Computed values

At the HSE03 level, ZrPdAuAl intermetallic in No. 44 shows a calculated bandgap energy of 0.00 eV.